Q: What does HSE06 give for Mo<sub>2</sub>Nb<sub>2</sub>TaW<sub>6</sub> in #8 (remark: doubtful: it includes the strain energy of another functional's geometry)?
A: The energy relative to the composition-weighted average of TaNb<sub>2</sub>W<sub>8</sub> and TaNb<sub>2</sub>Mo<sub>8</sub> in their C2/m forms is -5.219 meV atom⁻¹.